Computed values

r2SCAN+rVV10 predicts that Pbcn W2C(101)/F-43m TbNiSb(110) has a shortest distance across the interface of 1.93 angstrom and an interfacial dipole of 0.84 eV.
r2SCAN+rVV10 gives Fm-3m ThGe(100)/P4/nmm BiOI(001) (remark: this method failed a lab check: work of separation) an ideal work of separation of 0.40 J/m².
r2SCAN+rVV10 predicts that the F-43m InP(110)/F-43m InAs(110) heterointerface has a valence band offset Ev(film) − Ev(substrate) of -0.37 eV.
r2SCAN with HSE06 band edges gives the Rh2Sb/ZnO(000-1) metal-semiconductor junction (remark: this method failed its lab check) an Ec − EF at the interface of 0.77 eV and an EF − Ev at the interface of 1.73 eV.
r2SCAN+rVV10 with HSE06 band edges gives the P21/c La2SiO5(100)/C2/c LuNbO4(010) heterointerface a valence band offset Ev(film) − Ev(substrate) of 0.66 eV and a conduction band offset Ec(film) − Ec(substrate) of 1.70 eV.
r2SCAN with HSE06 band edges gives the ScSi/SiGe(100) metal-semiconductor junction an Ec − EF at the interface of 0.53 eV and an EF − Ev at the interface of 0.50 eV.
r2SCAN with HSE06 band edges gives a crystalline Pd gate electrode on amorphous HfO2, with 2 interfacial O atoms per nm² (remark: a learned potential made the glass; doubtful) an EF − Ev at the interface of 2.267 eV.
DFT (r2SCAN) predicts that the HfNi2Ga/Ga2AsP(110) metal-semiconductor junction has an interfacial energy γ of 0.85 J/m².
r2SCAN+rVV10 with HSE06 band edges gives the Pnma GdScO3(110)/Pmc21 AlInN2(010) [wurtzite (10-10)] heterointerface (remark: 4f levels left out) a valence band offset Ev(film) − Ev(substrate) of -1.72 eV and a conduction band offset Ec(film) − Ec(substrate) of 2.05 eV.
r2SCAN with hybrid band edges gives the GaN/amorphous Ta0.9Er0.1O2.4 interface (remark: a learned potential made the glass; 4f levels left out) a valence band offset Ev(semiconductor) − Ev(insulator) of 1.06 eV.
r2SCAN+rVV10 predicts that P6/mmm TaB2(10-12) on Pa-3 MgSe2(100) has a shortest distance across the interface of 2.56 angstrom and an interfacial dipole of -0.27 eV.
r2SCAN+rVV10 gives Pnma SrSnO3(010)/Fm-3m PbS(100) an ideal work of separation of 1.78 J/m², a shortest distance across the interface of 2.49 angstrom and an interfacial dipole of -0.08 eV.
DFT (r2SCAN) predicts that Ge- or Si-site Sb at the SiO2-on-Si0.5Ge0.5(001) interface (1.62×10¹⁴ per cm²) (remark: a nearly equal site gives another shift; includes band bending; an idealized interface; this method failed its lab check) has a ΔV_dopant (electron energy, SiO2 − Si0.5Ge0.5) of -0.48 eV.
r2SCAN+rVV10 with HSE06 band edges predicts that a film of R-3m PtCoO2(0001) on Fm-3m CaF2(111) (remark: this method failed a lab check: a barrier's change between two metals on one substrate) has an Ec − EF at the interface of 3.23 eV and an EF − Ev at the interface of 6.26 eV.
r2SCAN+rVV10 with HSE06 band edges gives a film of Fm-3m Ni(110) on F-43m TmNiSb(110) (remark: this method failed a lab check: a barrier's change between two metals on one substrate; 4f levels left out) an Ec − EF at the interface of 0.23 eV and an EF − Ev at the interface of 0.15 eV.
r2SCAN+rVV10 predicts that Pmc21 AlGaN2(010)/I4/mmm WSi2(001) (remark: this method missed its lab check) has an out-of-plane static dielectric constant of the film of 8.76.
DFT (r2SCAN) gives the WC/ZnO(000-1) metal-semiconductor junction an interfacial energy γ of -0.13 J/m².
r2SCAN+rVV10 gives R3c Ag3AsS3(11-20)/P-3m1 CaCd2P2(10-11) an ideal work of separation of 0.89 J/m², a shortest distance across the interface of 2.42 angstrom and an interfacial dipole of 0.86 eV.
r2SCAN with hybrid band edges gives the GaN/amorphous Hf0.5Sc0.5O1.5N0.17 interface (remark: a learned potential made the glass; this method failed a lab check: barrier for electrons) a conduction band offset Ec(insulator) − Ec(semiconductor) of 1.538 eV.
r2SCAN+rVV10 predicts that Im-3m Mo(110) on F-43m ErAuSn(110) has a shortest distance across the interface of 2.74 angstrom and an interfacial dipole of 0.70 eV.
r2SCAN+rVV10 gives P6222 TaGe2(10-10)/P-4m2 AlGaAs2(100) [zincblende (110)] (remark: this method failed a lab check: work of separation) an ideal work of separation of 1.48 J/m².
r2SCAN+rVV10 with HSE06 band edges gives the Pnma Sr2Si(100)/P-4m2 InGaSb2(100) [zincblende (110)] heterointerface a valence band offset Ev(film) − Ev(substrate) of -0.38 eV and a conduction band offset Ec(film) − Ec(substrate) of 0.30 eV.
r2SCAN+rVV10 gives P4/nmm LaSF(001)/F-43m GaN(100) an ideal work of separation of 2.05 J/m², a shortest distance across the interface of 1.69 angstrom and an interfacial dipole of -2.34 eV.
r2SCAN+rVV10 predicts that the YF3(001)/W(110) interface has an interface spacing of 2.07 angstrom.